Computed values

monoclinic Ga3CrTe6 (space group P21/m, monoclinic) by r2SCAN+rVV10 (remark: the magnetic order is undecided) → magnetic moment 0.31 μ_B/atom
trigonal NaCaNdF6 (space group P3, trigonal) by r2SCAN0 (remark: 4f moments left out) → magnetic moment 0.00 μ_B/atom